DFT-r2SCAN gives Cu3(TeO3)Cl3 in P-1 an electron effective mass at 16° from [10−1] of 6.3 m_e, an effective electron mass at 18° to the b* axis of 11 m_e and an effective mass of electrons at an angle of 20° to the crystallographic a axis of 13 m_e.
DFT-r2SCAN predicts that Ag2OSr6 in P2_1/c has a formation enthalpy of -0.73 eV/atom.
DFT-r2SCAN predicts that Y3W2N6 in I4/mmm has a real part of the dielectric function at 633 nm of 3.2 and an imaginary permittivity ε″ at 633 nm of 3.4.
DFT-r2SCAN gives Cd4F6O in P4_2/nmc an incompressibility of 106 GPa.
DFT-r2SCAN gives AgBiIn4 in C2/m a resistivity × MFP, worst axis of 24.1 ×10⁻¹⁶ Ω m².
r2SCAN shifted to the HSE06 gap predicts that CrLi4O6Pd in C2 has a refractive index extrapolated to infinite wavelength of 2.32, an ion-clamped dielectric constant of 5.40, a refractive index at 589 nm of 2.51, a Δn (long-wavelength limit) of 0.314, a 589 nm birefringence of 0.484 and a direct absorption onset at α = 1 μm⁻¹ of 2.44 eV.
DFT-r2SCAN predicts that BiCuNpO6 in P-31c has a magnitude of m_s(Cu) with SOC of 0.93 μ_B, a magnitude of m_s(Np) with SOC of 1.01 μ_B and a magnitude of m_s(O) with SOC of 0.18 μ_B.
DFT-r2SCAN predicts that Cu4Ho3Sn4 in C2/m has a cell volume per atom of 20.2 Å3/atom.
DFT-r2SCAN predicts that trigonal lithium niobate has a m_h (∥ ab) of 3.2 m_e and a m*_h,∥c of 5.3 m_e.
DFT-r2SCAN predicts that Pt4CuZn8 in Pmm2 has a lightness (L*) of 83, an a* value of 0.00, a colour coordinate b* of 8 and a CIELAB chroma C* of 8.
r2SCAN+rVV10 predicts that MnNpSe5Sr2 in Cmc2_1 has an electric field gradient V_zz at Mn of 5.26 ×10²¹ V/m², an electric field gradient asymmetry η at the manganese nucleus of 0.56, a magnitude of C_Q(Mn) of 42.0 MHz and a highest ν_NQR(Mn) of 11.9 MHz.
DFT-HSE06 gives MnP2SrV in I-4m2 a calculated E_gap of 0.00 eV.